Simulation summary

Crystal & Space group & System & Method & Electron band mass [m_0] \\
\hline
hexagonal InGaO3 & P63/mmc & +1% biaxial strain in the (0001) plane & PBEsol & 0.18 \\